Computed values

Compound & Space group & Case & Theory & Remark & Result \\
\hline
aqueous cleavage of the Si-Si bond of SiH(OSiH3)(SiH3)-SiH3 (a cluster model of silicon's native oxide) by water (helped by NH3) & - & plus 3 explicit H2O, etchant conc. 1 M, proceeding associatively & ωB97M-V/SMD//B3LYP-D4 & this method missed its lab check & electronic energy of the product complex relative to the isolated reactants -135.5 kJ mol⁻¹ \\
Ga$_7$AlAs$_8$ & F-43m & Re replacing Ga (ReGa), alloy with ordered site occupancy, 4a crystallographic site with 4 adjacent arsenic atoms, 2.46 Å away on average & DD-RSH-CAM & - & ZPL position for electron capture by a center of charge +1 1.36 eV; reorganisation energy λ for electron capture by a centre of charge +1 0.06 eV; free-to-bound emission peak (radiative electron capture, initial q = +1) 1.30 eV; luminescence band width at 300 K for capture of an electron by the defect with charge +1 0.13 eV \\